Computed values

GaAlSb2 [R3m] by PET-OMAD-S (machine-learned potential) -> GH 25.48 GPa, Hill Young's modulus EH 64.65 GPa, C11 87.77 GPa, C12 30.30 GPa, C13 22.25 GPa, C33 93.72 GPa
Ti2PtCuAl4 [Amm2] by PET-MAD-S 1.6 (machine-learned potential) -> mean atomic volume 15.5 A^3/atom
La2YScO6 [P-6m2] by MACE-MPA-0+D3(BJ) (machine-learned potential) -> enthalpy of formation -3.42 eV atom⁻¹
LaYTa2O8 [P2], -1.2% biaxial strain in the (001) plane by MGGAC -> computed Eg^dir 4.949 eV
Mg2PN3 [Cmc21], +1% biaxial strain in the (100) plane by DFT-HSE06 -> computed Eg^dir 5.797 eV
ZrTiNSe [P-6m2] by BEEF-vdW -> mean atomic volume 14.8 A^3/atom
Ru2Co2Ni [P2/m] by DFT-PBEsol -> D(E) averaged from about 0.4 eV below to about 0.4 eV above EF 1.255 states/eV per atom, spin polarisation in the vicinity of the Fermi level -30.82 %, GH 128.6 GPa, Hill Young's modulus EH 331.4 GPa, frequency of the highest optical mode at Γ in the computed cell 280.8 cm^-1, largest local magnetic moment (spin contribution) 1.753 μ_B
Ba2Rh2Zn [R-3m], -2.4% biaxial strain in the (0001) plane by DFT-r2SCAN -> strain along the (0001) plane normal 2.052 %
Hf2N2S [Immm], -3.6% uniaxial strain along [010], other dimensions held by DFT-PBEsol (remark: doubtful) -> strain-induced change in total energy 20.89 meV/atom
AlPSe3 [C2/m] by rVV10 (remark: without LO-TO splitting) -> top zone-centre optical mode 384 cm^-1
ordered In0.6Al0.4P [I-4m2], -1% biaxial strain in the (001) plane by DFT-r2SCAN -> mean atomic volume 23.3 A^3/atom
WPtRu [P4/nmm] by DFT (LDA) (remark: doubtful: it includes the strain energy of another functional's geometry) -> enthalpy of formation -0.07 eV atom⁻¹
SrGa2S4 [I422] by r2SCAN+D3(BJ)-ATM -> static relative permittivity 9.3 [observed: SrGa2S4 (orthorhombic, Fddd): static permittivity = 14]
VPtGe [P21/m] by PET-OMat-S (machine-learned potential) -> K0 169 GPa
Sr2PtO4 [Cmmm] by DFT-r2SCAN -> directionally averaged hole effective mass (harmonic mean) 1.476 m₀
GaAl2BN4 [I-4], at 3 GPa by DFT (LDA) -> mean atomic volume 9.2 A^3/atom
TiWInC [P63mc] by LAK -> mean atomic volume 15.1 A^3/atom
HfPdSi [C2/m] by DFT-PBEsol -> computed electronic band gap 0.00 eV
Li2In [I4/mmm] by OFR2 -> mean atomic volume 18.0 A^3/atom
C [Fd-3m], +2.4% uniaxial strain along [111] by DFT-r2SCAN -> a-axis length 3.587 Å, density 3.460 g/cm3, average nearest-neighbor distance ⟨dNN⟩ 1.544 Å, distance from carbon to the closest atom in its first coordination shell 1.544 Å, longest C–X distance (X = first-shell neighbor) 1.579 Å, mean transverse strain ε_trans -0.101 % [observed: unstrained C (cubic, Fd-3m): a = 3.57 Å (298 K); unstrained C (diamond, Fd-3m): density = 3.5 g/cm³ (CVD)]
Hf3Mo2Pd [P4/mmm] by DFT-r2SCAN -> D(E) averaged from about 0.2 eV below to about 0.2 eV above EF 0.908 states/eV per atom, ħω_p (directional average) 5.038 eV, ħω_p,ab 5.445 eV, c-axis Drude plasma frequency 4.104 eV, direction-averaged ρλ 9.088 10⁻¹⁶ Ω m², ρλ figure of merit for basal-plane transport 7.647 10⁻¹⁶ Ω m²
InGa2As2Sb [P3m1] by DFT-PBEsol -> mean atomic volume 26.5 A^3/atom
Li2TlBiO4 [I-42m] by MACE-MPA-0 (machine-learned potential) -> mean atomic volume 14.1 A^3/atom
ScNi4Cu [F-43m], at 2 GPa by DFT-HSE06 -> computed electronic band gap 0.00 eV